Formula  Space group  Case  Theory  Mean shift of ²⁷Al [ppm]  Largest span of ²⁷Al's shielding [ppm]
Ca2Al2O5  Ima2  element: Al  GIPAW in r2SCAN-L, on the structure from r2SCAN  43  61
Al2CS  R-3m  element: Al  GIPAW in r2SCAN-L, on the structure from r2SCAN  111  71